CdTe (cadmium telluride), point defect Teᵢ, charge 0, atom: Cd with 5 Te at 2.80 to 3.56 Å, 2.9 Å from the defect by r²SCAN ΔSCF (remark: such values missed their lab check, which had only other elements) => core-level Cd 3d binding-energy shift (relative to the perfect crystal) -0.09 eV, initial-state part of the Cd 3d shift (relative to the perfect crystal) -0.07 eV, final-state (screening) part of the Cd 3d shift (relative to the perfect crystal) -0.02 eV